Computed values

crystal & case & theory & remark & result \\
\hline
gas-phase reaction GeMe3Et → GeHMe3 + C2H4 & - & ωB97M(2)//PBE0-D3(BJ) & not checked against measurements & enthalpy of activation at 298 K (one step) 402.5 kJ/mol \\
amorphous InGaZnO_x (In/Ga/Zn molar ratio 10/1/1) & O atom (neighbours In at 2.10 Å (which has 4 O), In at 2.15 Å (6 O), In at 2.26 Å (6 O), In at 2.39 Å (4 O); 2.53 Å from the defect) at interstitial H (charge -1; as H on metal; nearest metals In at 1.8 Å, In at 2.7 Å, In at 2.7 Å, In at 3.1 Å and In at 3.1 Å) & r2SCAN ΔSCF & not checked against measurements; a learned potential made the glass; usually not the lowest form at this charge; without the cell's charged background, about 0.2 eV higher per unit of positive charge & ΔE_B(O 1s) with respect to the pristine-film O average 0.39 eV \\